{"compound": "BeZnGe2As4", "space_group": "I-42m, #121", "system": "Sn_As, 1 out of 16", "method": "HSE06", "calculated gap between the highest occupied and lowest unoccupied levels [eV]": 0.000}